DFT results

[r2SCAN] orthorhombic KAgTe in Cmme: energy of formation = -0.6 eV/atom
[r2SCAN] cubic Fe4Pt9Au3 in Pm-3m: energy of formation = -0.2 eV/atom
[r2SCAN] orthorhombic LuO(OH) in Pnma: energy of formation = -2.7 eV/atom
[r²SCAN+rVV10] orthorhombic SbBr3 in Pnma: energy of formation = -0.7 eV/atom; vs observed: SbBr3 (orthorhombic): formation enthalpy = -259.4 kJ/mol (298 K)